Calculated properties

PBEsol+DMFT run on rhombohedral V2In2N [#166] finished: maximum PM-phase persistent d-shell moment = 0.238 μ_B, largest equal-time local magnetic moment of any d shell = 1.822 μ_B, quasiparticle mass enhancement 1/Z = 1.273
GGA-PBEsol run on trirutile ZnTa2O6 finished: orientationally averaged effective hole mass (harmonic average) = 1.891 m_0, Hill shear modulus = 84.75 GPa, Young's modulus E in the Hill approximation = 222.8 GPa, second-order elastic constant C11 = 251.5 GPa, second-order elastic constant C12 = 166.2 GPa
PET-OMAD-S (machine-learned potential) run on trigonal Al6P2AsSb3 [#156], -1.5% biaxial strain parallel to (11-20) (remark: without LO-TO splitting) finished: top zone-centre optical mode = 427 1/cm
LDA run on InBrCl2 [P1] (remark: without LO-TO splitting) finished: top zone-centre optical mode = 280 1/cm